Relaxed structures from a DFT study of interstitial F at the Si core of the 90° Shockley partial in SiC (F-43m)

They can include metastable forms and reference structures, such as a clean host or a free molecule. Learned potentials proposed many of the starting structures, and made any amorphous part.

The defect in the dipole's cell (C288FSi288, charge -1), relaxed in r2SCAN:
577
Lattice="15.0888 -15.1411 0.0158 16.9147 15.1411 -0.0209 0 0 12.3218" pbc="T T T"
C 12.054 -10.413 0.009
C 8.443 -7.882 0.018
C 15.645 -5.362 0.004
C 20.927 -5.381 0.004
Si 22.699 -4.787 0.021
Si 6.6 -4.689 0.018
C 22.753 -2.901 0.023
C 27.843 -2.916 0.007
C 17.541 -2.844 -0.001
Si 2.874 -2.197 0.019
Si 14.034 -2.195 0
C 2.599 -0.308 0.021
C 14.306 -0.311 -0.001
Si 6.054 0.359 0.007
C 16.284 2.213 -0.004
C 27.268 2.158 0.005
Si 18.083 2.843 -0.006
Si 29.044 2.831 -0.007
Si 12.828 2.9 -0.002
C 18.155 4.734 0
C 23.55 4.682 0.029
C 12.87 4.768 0.004
Si 25.352 5.335 0.005
Si 14.631 5.379 0.002
Si 19.951 5.356 0.005
C 9.34 7.242 -0.005
C 14.636 7.256 0.005
C 19.966 7.252 0.003
Si 11.103 7.851 0.018
Si 16.4 7.889 0
Si 21.756 7.89 0.01
C 11.08 9.715 0.046
C 16.36 9.775 -0.004
C 21.728 9.788 0
Si 12.826 10.355 0.005
Si 18.125 10.41 -0.005
C 18.024 12.298 -0.015
Si 14.469 12.908 -0.018
Si 10.927 0.504 0.14
Si 23.546 2.758 0.065
Si 24.522 -2.324 0.17
C 25.056 -0.5 0.605
Si 8.837 0.49 1.173
C 26.589 -0.493 1.315
C 9.439 -2.738 1.443
C 13.05 -12.934 1.545
Si 14.814 -12.295 1.548
C 14.737 -10.405 1.547
C 20.029 -10.368 1.526
Si 16.506 -9.771 1.545
C 11.13 -7.885 1.547
C 16.491 -7.883 1.543
C 21.775 -7.883 1.535
Si 18.261 -7.251 1.541
Si 23.545 -7.295 1.548
Si 12.929 -7.25 1.547
C 18.292 -5.368 1.542
C 12.967 -5.35 1.547
Si 20.067 -4.754 1.544
Si 9.367 -4.65 1.512
Si 14.771 -4.727 1.545
C 20.151 -2.869 1.539
C 14.882 -2.834 1.546
Si 11.336 -2.15 1.529
Si 16.697 -2.203 1.538
C 22.174 -0.382 1.489
C 16.944 -0.317 1.524
Si 18.765 0.311 1.497
Si 30.172 0.312 1.51
C 3.25 2.236 1.528
C 13.657 2.224 1.539
C 18.965 2.199 1.527
C 8.454 2.314 1.459
Si 20.797 2.805 1.533
Si 4.981 2.898 1.511
Si 10.206 2.942 1.523
Si 15.43 2.851 1.539
C 15.498 4.738 1.541
C 20.847 4.707 1.543
C 26.244 4.667 1.539
C 10.222 4.795 1.536
Si 6.697 5.399 1.503
Si 11.991 5.381 1.544
Si 17.276 5.368 1.54
C 17.288 7.258 1.541
Si 13.747 7.874 1.547
Si 19.069 7.89 1.542
C 13.711 9.75 1.548
C 19.033 9.783 1.537
Si 15.46 10.396 1.536
Si 20.817 10.431 1.541
C 15.366 12.281 1.524
Si 17.107 12.93 1.524
C 16.882 14.822 1.516
Si 11.131 -9.8 1.551
Si 7.544 -7.226 1.562
C 23.541 -5.446 1.558
C 7.543 -5.301 1.558
Si 25.29 -4.839 1.624
C 3.817 -2.817 1.557
Si 21.925 -2.272 1.553
Si 26.964 -2.329 1.554
Si 5.636 -2.141 1.605
C 11.782 -0.294 1.59
C 5.263 -0.236 1.597
Si 3.458 0.348 1.553
Si 13.514 0.329 1.556
Si 26.27 2.73 1.552
Si 22.655 5.329 1.568
C 11.988 7.245 1.555
C 22.665 7.247 1.551
C 25.262 -2.995 1.714
C 24.385 2.107 1.656
F 7.429 -1.181 1.838
Si 23.922 0.233 1.869
C 9.217 -0.226 2.947
Si 8.551 -2.058 2.978
C 29.275 -0.336 3.01
Si 21.343 0.269 3.018
Si 27.401 0.265 2.963
Si 7.58 2.942 3.008
C 7.58 4.801 3.037
C 15.711 -12.926 3.087
Si 17.463 -12.286 3.089
C 12.05 -10.421 3.088
C 17.393 -10.401 3.085
Si 13.834 -9.78 3.086
Si 19.15 -9.762 3.077
C 8.442 -7.886 3.098
C 13.823 -7.885 3.085
C 19.131 -7.888 3.08
Si 15.607 -7.255 3.083
Si 20.895 -7.275 3.077
Si 10.235 -7.226 3.085
C 15.646 -5.365 3.083
C 20.903 -5.417 3.083
C 10.257 -5.303 3.073
Si 22.669 -4.846 3.091
Si 6.618 -4.678 3.122
Si 12.078 -4.698 3.087
Si 17.431 -4.734 3.081
C 22.676 -3.02 3.089
C 27.846 -2.903 3.102
C 12.172 -2.801 3.097
C 17.537 -2.847 3.079
Si 2.864 -2.202 3.086
Si 14.025 -2.188 3.09
Si 19.327 -2.223 3.076
C 2.609 -0.308 3.085
C 14.313 -0.305 3.111
C 19.551 -0.335 3.055
Si 0.818 0.321 3.071
Si 16.113 0.324 3.085
Si 10.927 0.372 3.114
C 16.292 2.212 3.077
C 21.661 2.156 3.096
C 27.243 2.164 3.064
C 11.041 2.26 3.062
C 5.822 2.354 3.064
Si 18.089 2.84 3.073
Si 29.032 2.821 3.06
Si 12.804 2.866 3.076
C 12.854 4.744 3.083
C 18.158 4.731 3.078
C 23.547 4.68 3.129
Si 25.353 5.33 3.087
Si 9.342 5.398 3.07
Si 14.622 5.367 3.081
Si 19.954 5.353 3.083
C 14.629 7.247 3.085
C 9.338 7.253 3.08
C 19.967 7.251 3.081
Si 11.106 7.847 3.101
Si 16.395 7.883 3.081
Si 21.759 7.891 3.087
C 11.089 9.7 3.129
C 16.355 9.77 3.077
C 21.734 9.791 3.08
Si 12.825 10.358 3.094
Si 18.12 10.406 3.074
C 18.017 12.294 3.066
Si 14.463 12.917 3.056
C 6.551 -2.812 3.183
Si 6.008 0.495 3.195
Si 23.534 2.758 3.185
Si 24.357 -2.348 3.266
C 23.846 -0.514 3.731
Si 8.136 0.514 4.234
C 22.307 -0.502 4.404
C 26.733 -0.38 4.548
C 8.441 2.332 4.546
C 13.036 -12.938 4.622
Si 14.808 -12.3 4.626
C 14.733 -10.409 4.627
C 20.028 -10.363 4.627
Si 11.15 -9.778 4.629
Si 16.503 -9.774 4.624
C 11.14 -7.872 4.623
C 16.488 -7.886 4.624
C 21.777 -7.88 4.618
Si 18.258 -7.255 4.62
Si 23.546 -7.285 4.635
Si 7.546 -7.238 4.644
Si 12.934 -7.245 4.624
C 12.973 -5.35 4.621
C 18.287 -5.375 4.622
C 23.543 -5.429 4.643
C 7.549 -5.324 4.647
Si 20.06 -4.767 4.621
Si 9.357 -4.65 4.618
Si 14.774 -4.727 4.623
C 20.137 -2.893 4.619
C 3.777 -2.841 4.638
C 14.89 -2.839 4.623
C 9.396 -2.723 4.604
Si 21.907 -2.329 4.611
Si 26.958 -2.272 4.632
Si 5.553 -2.188 4.644
Si 16.7 -2.203 4.62
Si 11.291 -2.146 4.646
C 16.948 -0.318 4.621
Si 3.422 0.327 4.638
Si 18.747 0.315 4.603
Si 30.15 0.309 4.57
C 3.253 2.227 4.617
C 13.649 2.225 4.621
C 18.953 2.204 4.617
Si 15.43 2.848 4.617
Si 20.778 2.819 4.621
Si 26.34 2.808 4.637
Si 4.979 2.906 4.614
Si 10.199 2.906 4.594
C 15.496 4.736 4.621
C 20.84 4.717 4.628
C 26.28 4.711 4.623
C 10.218 4.773 4.607
Si 6.699 5.398 4.588
Si 11.985 5.373 4.625
Si 17.275 5.364 4.619
C 11.987 7.238 4.638
C 17.286 7.254 4.621
C 22.662 7.252 4.633
Si 13.747 7.868 4.627
Si 19.066 7.883 4.621
C 13.713 9.742 4.628
C 19.026 9.774 4.617
Si 15.46 10.396 4.616
Si 20.804 10.413 4.615
C 15.364 12.286 4.603
Si 17.106 12.931 4.602
C 16.881 14.824 4.584
Si 25.3 -4.827 4.683
C 25.277 -2.974 4.739
C 5.166 -0.298 4.67
C 11.629 -0.264 4.707
Si 13.46 0.339 4.654
C 24.558 2.141 4.741
Si 22.648 5.34 4.65
Si 24.989 0.259 4.953
C 7.827 -0.279 5.95
Si 21.516 0.259 6.049
C 10.271 -5.325 6.148
Si 8.318 -2.136 6.078
C 19.639 -0.338 6.102
C 29.357 -0.339 6.126
Si 27.566 0.264 6.081
C 21.693 2.157 6.138
C 5.874 2.255 6.138
Si 7.589 2.934 6.094
C 7.578 4.793 6.125
Si 9.343 5.387 6.145
Si 14.468 12.908 6.144
C 15.707 -12.926 6.168
Si 17.459 -12.288 6.167
C 12.054 -10.414 6.17
C 17.394 -10.398 6.165
Si 13.837 -9.777 6.169
Si 19.147 -9.743 6.158
C 8.445 -7.888 6.183
C 13.824 -7.882 6.166
C 19.136 -7.868 6.16
Si 15.608 -7.253 6.165
Si 20.905 -7.255 6.158
Si 10.241 -7.236 6.164
C 15.646 -5.362 6.165
C 20.927 -5.381 6.164
Si 22.699 -4.787 6.182
Si 6.602 -4.696 6.178
Si 12.088 -4.711 6.16
Si 17.432 -4.734 6.162
C 22.753 -2.901 6.184
C 27.842 -2.916 6.168
C 6.521 -2.807 6.186
C 12.198 -2.821 6.159
C 17.541 -2.844 6.161
Si 2.863 -2.2 6.176
Si 14.035 -2.195 6.163
Si 19.339 -2.221 6.152
C 2.611 -0.31 6.188
C 14.315 -0.313 6.17
Si 0.809 0.32 6.162
Si 16.104 0.323 6.155
Si 6.053 0.354 6.163
C 16.286 2.213 6.159
C 27.268 2.158 6.166
C 11.079 2.351 6.15
Si 18.084 2.843 6.156
Si 23.546 2.757 6.227
Si 29.044 2.831 6.154
Si 12.83 2.9 6.158
C 18.156 4.734 6.162
C 23.55 4.681 6.191
C 12.87 4.767 6.165
Si 25.354 5.331 6.168
Si 14.631 5.379 6.163
Si 19.952 5.355 6.166
C 9.339 7.243 6.157
C 14.635 7.256 6.167
C 19.965 7.252 6.164
Si 11.103 7.852 6.179
Si 16.399 7.888 6.161
Si 21.756 7.888 6.169
C 11.08 9.715 6.208
C 16.358 9.774 6.158
C 21.728 9.787 6.16
Si 12.825 10.355 6.166
Si 18.123 10.409 6.156
C 18.018 12.297 6.151
Si 24.522 -2.324 6.33
Si 10.931 0.503 6.291
C 25.056 -0.5 6.766
Si 8.822 0.503 7.307
C 26.589 -0.493 7.476
C 9.411 -2.73 7.604
C 8.453 2.32 7.617
C 13.051 -12.934 7.706
Si 14.815 -12.295 7.709
C 14.738 -10.405 7.707
C 20.029 -10.365 7.686
Si 11.132 -9.801 7.712
Si 16.506 -9.772 7.705
C 11.131 -7.885 7.707
C 16.491 -7.884 7.704
C 21.774 -7.879 7.695
Si 12.93 -7.251 7.707
Si 18.261 -7.251 7.702
Si 23.545 -7.293 7.709
Si 7.547 -7.229 7.723
C 12.968 -5.351 7.707
C 18.293 -5.369 7.703
C 23.541 -5.445 7.719
C 7.551 -5.299 7.714
Si 20.067 -4.754 7.705
Si 9.368 -4.657 7.667
Si 14.772 -4.728 7.706
C 20.151 -2.869 7.7
C 3.82 -2.813 7.72
C 14.883 -2.836 7.708
Si 21.925 -2.272 7.714
Si 26.964 -2.329 7.716
Si 16.699 -2.204 7.699
Si 5.611 -2.144 7.735
Si 11.339 -2.15 7.684
C 22.174 -0.382 7.65
C 11.766 -0.296 7.749
C 16.947 -0.317 7.689
Si 3.48 0.34 7.718
Si 13.509 0.329 7.719
Si 18.767 0.311 7.66
Si 30.172 0.312 7.671
C 3.259 2.228 7.689
C 13.654 2.222 7.701
C 18.966 2.2 7.689
Si 26.27 2.729 7.713
Si 20.798 2.806 7.695
Si 4.982 2.903 7.669
Si 10.203 2.946 7.681
Si 15.429 2.851 7.701
C 15.498 4.738 7.703
C 20.848 4.71 7.704
C 26.245 4.665 7.701
C 10.22 4.797 7.697
Si 22.656 5.331 7.729
Si 6.695 5.404 7.663
Si 11.989 5.381 7.704
Si 17.277 5.369 7.702
C 11.988 7.244 7.717
C 17.29 7.26 7.702
C 22.668 7.253 7.712
Si 13.747 7.873 7.708
Si 19.071 7.893 7.702
C 13.711 9.75 7.71
C 19.038 9.787 7.698
Si 15.46 10.396 7.698
Si 20.82 10.433 7.699
C 15.365 12.281 7.686
Si 17.104 12.93 7.686
C 16.883 14.822 7.677
Si 25.29 -4.838 7.785
C 5.332 -0.256 7.762
C 24.385 2.107 7.818
C 25.262 -2.995 7.875
Si 23.922 0.233 8.03
C 9.103 -0.272 9.029
Si 27.401 0.265 9.124
C 15.714 -12.926 9.247
Si 17.466 -12.288 9.25
C 12.051 -10.421 9.249
C 17.394 -10.402 9.244
Si 13.834 -9.78 9.247
Si 19.15 -9.761 9.238
C 13.824 -7.886 9.246
C 19.131 -7.887 9.241
Si 15.608 -7.255 9.244
Si 20.895 -7.274 9.239
Si 10.237 -7.227 9.245
C 15.647 -5.365 9.244
C 20.903 -5.416 9.244
C 10.259 -5.302 9.23
Si 12.081 -4.701 9.246
Si 17.432 -4.735 9.242
C 22.676 -3.02 9.25
C 17.538 -2.847 9.24
Si 14.026 -2.19 9.25
Si 19.327 -2.223 9.237
Si 8.606 -2.1 9.178
C 2.62 -0.306 9.244
C 19.553 -0.335 9.217
C 29.274 -0.336 9.17
Si 0.821 0.322 9.229
Si 10.87 0.348 9.248
Si 16.11 0.324 9.246
Si 21.344 0.269 9.18
C 11.02 2.24 9.217
C 16.29 2.213 9.238
C 27.243 2.164 9.226
C 5.82 2.358 9.221
Si 18.09 2.842 9.234
Si 29.033 2.821 9.22
Si 12.793 2.855 9.235
Si 7.577 2.953 9.164
C 12.848 4.737 9.243
C 18.161 4.736 9.239
C 7.578 4.808 9.195
Si 25.354 5.331 9.249
Si 9.342 5.4 9.231
Si 14.619 5.364 9.242
Si 19.959 5.36 9.244
C 14.629 7.245 9.246
C 9.338 7.254 9.241
C 19.977 7.265 9.242
Si 16.396 7.883 9.242
Si 21.773 7.909 9.248
C 16.357 9.771 9.238
C 21.762 9.831 9.24
Si 18.123 10.408 9.236
C 18.021 12.296 9.226
Si 14.462 12.917 9.217
C 8.444 -7.884 9.259
Si 22.669 -4.846 9.252
Si 6.655 -4.633 9.26
C 27.845 -2.903 9.263
C 12.169 -2.803 9.254
C 6.646 -2.667 9.257
Si 2.866 -2.198 9.253
C 14.305 -0.306 9.272
C 21.662 2.157 9.257
Si 23.535 2.759 9.347
C 23.548 4.682 9.29
Si 11.106 7.847 9.262
C 11.089 9.7 9.29
Si 12.825 10.358 9.255
Si 24.357 -2.348 9.428
Si 6.013 0.504 9.36
C 23.846 -0.514 9.892
Si 8.115 0.528 10.37
C 22.307 -0.502 10.565
C 26.733 -0.38 10.709
Si 30.15 0.309 10.729
C 8.44 2.338 10.691
C 16.881 14.824 10.74
C 13.036 -12.938 10.782
Si 14.808 -12.3 10.786
C 14.734 -10.408 10.787
C 20.029 -10.361 10.787
Si 11.15 -9.778 10.79
Si 16.504 -9.773 10.785
C 11.141 -7.872 10.784
C 16.488 -7.886 10.784
C 21.777 -7.88 10.779
Si 18.258 -7.255 10.781
Si 23.546 -7.285 10.797
Si 7.545 -7.228 10.8
Si 12.935 -7.245 10.785
C 12.973 -5.35 10.782
C 18.287 -5.376 10.783
C 23.543 -5.429 10.805
C 7.551 -5.302 10.797
Si 20.06 -4.767 10.783
Si 25.3 -4.827 10.844
Si 9.365 -4.658 10.784
Si 14.775 -4.728 10.783
C 20.137 -2.893 10.781
C 3.802 -2.829 10.786
C 14.89 -2.839 10.783
C 9.409 -2.733 10.771
Si 21.907 -2.329 10.772
Si 26.958 -2.272 10.793
Si 11.296 -2.152 10.81
Si 16.7 -2.204 10.78
Si 5.577 -2.147 10.797
C 5.165 -0.279 10.828
C 16.947 -0.318 10.78
Si 3.419 0.333 10.804
Si 13.44 0.34 10.807
Si 18.747 0.315 10.763
C 3.252 2.23 10.779
C 13.641 2.223 10.78
C 18.953 2.205 10.777
Si 15.426 2.847 10.777
Si 20.778 2.821 10.782
Si 26.34 2.809 10.798
Si 4.979 2.909 10.776
Si 10.196 2.904 10.754
C 15.495 4.736 10.781
C 20.841 4.721 10.788
C 26.28 4.712 10.783
C 10.218 4.771 10.767
Si 22.649 5.344 10.811
Si 6.699 5.399 10.751
Si 11.984 5.371 10.786
Si 17.276 5.366 10.78
C 11.987 7.237 10.798
C 17.289 7.256 10.781
C 22.665 7.26 10.793
Si 13.747 7.868 10.787
Si 19.07 7.888 10.782
C 13.714 9.742 10.788
C 19.035 9.781 10.776
Si 15.46 10.397 10.777
Si 20.815 10.425 10.78
C 15.365 12.286 10.763
Si 17.107 12.931 10.764
C 25.277 -2.975 10.9
C 11.584 -0.267 10.852
C 24.559 2.142 10.902
Si 24.989 0.26 11.114
C 7.862 -0.249 12.043
Si 8.321 -2.119 12.247
Si 21.516 0.26 12.209
Si 27.567 0.264 12.242
C 15.705 -12.926 12.328
Si 17.455 -12.283 12.329
C 17.392 -10.395 12.325
Si 13.837 -9.776 12.33
Si 19.148 -9.744 12.32
C 13.823 -7.881 12.327
C 19.136 -7.869 12.322
Si 15.608 -7.253 12.326
Si 20.906 -7.256 12.32
Si 10.24 -7.235 12.325
C 10.271 -5.328 12.312
Si 12.088 -4.71 12.323
Si 17.432 -4.734 12.323
C 6.518 -2.811 12.322
C 12.201 -2.819 12.32
Si 19.338 -2.221 12.313
C 19.639 -0.338 12.262
C 29.358 -0.339 12.286
Si 0.805 0.32 12.32
Si 16.099 0.324 12.311
C 21.693 2.157 12.298
C 5.874 2.26 12.298
C 11.078 2.352 12.309
Si 7.592 2.928 12.255
C 7.58 4.789 12.285
Si 9.345 5.385 12.307
